First-principles data

sodium bismuthate (C2/m) | r2SCAN | minimum nearest-neighbour distance for Bi 2.111 Å
BiSb (P2/m) | PBEsol | minimum nearest-neighbour distance for Bi 2.993 Å
bismuth-II | PBE | minimum nearest-neighbour distance for Bi 3.212 Å
bismuth disulfide (C2/m) | r²SCAN+D3(BJ) | minimum nearest-neighbour distance for Bi 2.616 Å
monoclinic BaBiO3 (C2/m) | PBEsol | minimum nearest-neighbour distance for Bi 2.145 Å